rev-vdW-DF2 run on P occupying an interstitial site under the Si-terminated (021) face of C49-TiSi2, axes a < c < b, 1.2 P atoms/nm², most stable site up to 2.37 Å deep (remark: this method missed its lab check on pure metals; the real surface would probably be partly covered by its own adatoms; a host atom moved far off its site; metastable, as a structure with a displaced host atom lies over 1 eV lower) finished: absorption energy (P taken from gaseous PH3 minus 3/2 H2, negative if exothermic) = 2.32 eV, energy relative to P on the surface = 3.57 eV
r²SCAN+rVV10 on rescaled rev-vdW-DF2 geometries run on interstitial phosphorus in the subsurface region of TiN(100), P coverage of 1.4 atoms/nm², most favorable site 2.15 to 4.3 Å beneath the surface (remark: the same calculation in rev-vdW-DF2 missed its lab check on pure metals; metastable, as a structure with a displaced host atom lies over 1 eV lower) finished: absorption energy (P taken from gaseous PH3 minus 3/2 H2, negative if exothermic) = 9.04 eV, energy relative to P on the surface = 9.27 eV